Calculated properties

(0001)-oriented wurtzite Al₀.₆₇Sc₀.₃₃N between shorted (110)-oriented molybdenum electrodes, 8 cation planes thick, ordered alloy with zigzag chains of the rarer cation, bcc Mo strained to fit the film, abrupt single-domain model, with 1 N added for each outermost cation at its top interface, polarized toward the top interface / PBEsol on r²SCAN+rVV10 geometries (remark: not checked against measurements) / shift of the top interface's electron barrier from the stoichiometric interface's: 0.59 eV
H-covered diamond(001)-2×1, neutral N atom on C's site, 1.01 nm² cell / r²SCAN+rVV10 (remark: a carrier lies partly on the slab's underside) / mean length of the N atom's bonds to the host (in the sixth atomic layer): 1.47 Å / mean length of the N atom's bonds to the host (in the ninth atomic layer): 1.47 Å / mean length of the N atom's bonds to the host (in the top atomic layer, without that site's H): 1.54 Å
Y-doped polar orthorhombic HfO₂ (Pca2₁) with Y on 6.25% of cation sites and charge-compensating vacancies on 1.56% of O sites, (111) film at +3% biaxial strain, one quasi-random Hf30Y2O63 cell, single domain, axis 1 the long one and 3 along the polarization as counted from fluorite / LDA (remark: not checked against measurements; functionals disagree widely) / piezoelectric constant e33: -1.62 C/m²
β-Si3N4 (P63/m), C on Si's site next to C on Si's site, charge -1, spin 1/2, about C1 symmetry, nucleus: Si with 4 N at 1.72 to 1.76 Å, 2.77 Å from the atom with the most spin / PBEsol on HSE06 geometries (remark: this charge is never the stable one; the isotropic part lacks core polarization) / isotropic ²⁹Si hyperfine coupling a: -54.3 MHz / axial ²⁹Si hyperfine coupling b (A∥ = a + 2b): -3.12 MHz